DFT results

crystal, symmetry, functional, result
SrLaAlO4, "I4mm, tetragonal", "the study of doping limits (r²SCAN, against HSE06's band edges)", n-type Fermi-level pinning position below the conduction band edge 0.35 eV; E_F − E_V at the p-type doping limit 1.50 eV
E-phase TiNiSi (210), -, DFT (r2SCAN), hydrogen adsorption energy calculated with the r²SCAN functional -1.00 eV; DFT-r2SCAN OH adsorption energy -1.12 eV; r²SCAN adsorption energy difference ΔE_H − ΔE_OH 0.12 eV
Mg4ZnSe5 (150), "Cmc2_1, orthorhombic", r²SCAN+rVV10, surface energy 0.6 J m⁻²
La3BiO6, "Ibca, orthorhombic", hybrid DFT (HSE06), calculated band gap 4.0 eV